According to r²SCAN on HSE06 geometries, a pair made of a missing Ga atom and As-site Te (v_Ga–Te_As) in gallium arsenide (charge -1, spin 1/2, about Cs symmetry, nucleus: As with 3 Ga at 2.42 to 2.45 Å, 3.68 Å from the atom with the most spin, mean of 2 alike) (remark: sensitive to the k-mesh; the isotropic part lacks core polarization; in a test radical the isotropic part was over 25% off the all-electron value) has an isotropic part of the ⁷⁵As hyperfine interaction of 101 MHz and a ⁷⁵As anisotropic hyperfine constant b (A∥ = a + 2b) of 16.6 MHz.